First-principles data

* BMn2 (space group #140), (101) face, film thickness 4.7 Å: DFT-PBEsol (remark: doubtful) mean nearest-neighbour (NN) spacing 2.048 angstrom, vertical distance between the film's topmost and bottommost nuclei 3.779 angstrom, minimum atomic pair distance r_min 1.957 angstrom
* rhombohedral double perovskite Ba2BiO6Sb, Bi-site Zn (Zn_{Bi}), on 1 of 4 sublattice sites: HSEsol calculated widest gap in the density of states around EF 2.425 eV, calculated occupied-unoccupied gap 0.000 eV
* hexagonal perovskite Cl3CoRb (space group #194), (11-20) face, film thickness 13.8 Å: DFT-PBEsol net magnetic moment μ 0.60 μB per atom
* Ta2SnO6 (space group C2/m): DFT-HSE06 minimum atomic pair distance r_min 1.819 angstrom
* ordered MgAs0.5P3.5 (space group #1): evGW0@r²SCAN strong optical absorption onset E_onset at 10 μm⁻¹ 2.804 eV, 589 nm reflectivity 29.40 %, refractive index at a wavelength of 589 nm 3.365, extinction coefficient k at 589 nm 0.112, refractive index at a wavelength of 193 nm 2.586, extinction coefficient k at 193 nm 2.536
* AgAuCl4, Ag-site Pb (Pb_{Ag}) in a sheet, on 1 of 6 sublattice sites: DFT-r2SCAN cell length a 3.958 angstrom, b 13.43 angstrom, distance between the outermost atomic planes 3.976 angstrom, ⟨dNN⟩ (dopant site, 4-fold coordination) 2.932 angstrom, relative change in area per atom -2.131 %
* CuSn4 (space group P4/nbm), (101) surface, 4.3 Å film: PET-OMat-S (machine-learned potential) surface energy γ 0.38 J m-2
* Au2Hf3Ni4Zr (space group #38): DFT-PBEsol E_form -0.61 eV/atom